Compound  Space group  Case  Method  Result
GeAs2S2Te2  -  two-dimensional crystal, on the lattice of GeSb2S2Te2  DFT-LDA  average nearest-neighbor distance 2.673 Å; thickness excluding van der Waals radii 9.184 Å; mean distance between the arsenic site and the 3 closest atoms 2.582 Å
Li4ZrS3O  Cmc21  -0.8% uniaxial strain along [100]  HSE06@PBE  theoretical minimum direct band gap 3.883 eV